Simulation summary

| crystal | case | theory | remark | ¹⁷O NMR quadrupolar coupling parameter C_Q [MHz] |
|---|---|---|---|---|
| amorphous InGaZnO4 | O atom (bonded to 2 In and 2 Ga; 2.79 Å from the defect) at an O vacancy (charge +2; the missing O was bonded to 1 In, 1 Ga and 1 Zn; nearest metals Ga at 2.3 Å, In at 2.5 Å, Zn at 2.7 Å, Ga at 2.7 Å and Ga at 3.2 Å) | LAK on r2SCAN geometries | such values missed their lab check; a learned potential made the glass | -3.31 |
| amorphous In-Ga oxide (In:Ga = 2:1) | O atom (bonded to 3 In and 1 Ga at 1.83 to 2.49 Å), defect-free, quenched sample 1 | r2SCAN with semicore states | such values missed their lab check; a learned potential made the glass | 3.96 |